First-principles data

R3̄m As(0001)/I4̄2d SiO₂(101) by r2SCAN+rVV10 → shortest distance across the interface 3.03 Å, interfacial dipole 0.10 eV
I4/mcm TiSb2(112) on F-43m SiC(111)B by r2SCAN+rVV10 → shortest distance across the interface 2.16 Å